Computed values

Compound  Symmetry  Method  Result
beta-Mn-type Al<sub>2</sub>CMo<sub>3</sub>  -  r²SCAN  magnetization M 0.00 μ_B/atom
B<sub>2</sub>Mo<sub>2</sub>Tc  #127  r²SCAN  magnetization M 0.00 μ_B/atom
Be<sub>6</sub>C<sub>4</sub>Si  #115  r²SCAN  mass density 2.66 g/cm^3; formation energy with respect to competing phases 49 meV per atom; cohesive energy 5.51 eV per atom
Cr<sub>3</sub>NRu  #221  r²SCAN  magnetization M 0.00 μ_B/atom